K2TlAgF6 (space group P21/c) by r²SCAN => principal EFG component Vzz at the K site -1.17 ×10²¹ V/m², electric field gradient asymmetry η at the potassium nucleus 0.53, magnitude of CQ(K) 1.70 MHz, highest-frequency K NQR line 0.888 MHz, principal EFG component Vzz at the Tl site 2.22 ×10²¹ V/m², electric field gradient asymmetry η at the thallium nucleus 0.53
Cr2AlSi3 (space group P4mm) by r²SCAN => imaginary part of the interband dielectric function at 3 eV 17, imaginary part of the interband dielectric function at 5 eV 28
Tl2U2HfSe6 (space group C2/m) by r²SCAN+rVV10 => calculated smallest valence-to-conduction band separation at the same k-point 0.21 eV, calculated Eg^SOC 0.00 eV
YPt2CuGa (space group I-4m2) by r²SCAN => resistivity × MFP, worst axis 14.7 ×10⁻¹⁶ Ω m²